Computed values

* cubic PdSb₄O₆ [Fd3̄m, cubic]: r2SCAN+rVV10 density 6.66 g/cm³, cohesive energy 4.29 eV/atom
* tetragonal AgBS₂ [I4̄2d, tetragonal]: hybrid DFT (HSE06) calculated band gap 2.97 eV
* ZnTe2 [Pa-3]: r2SCAN+rVV10 bulk modulus 53 GPa
* orthorhombic Pb₂Mn₂Si₂O₉ [Pca2₁, orthorhombic]: r2SCAN+U volume 13.0 Å³/atom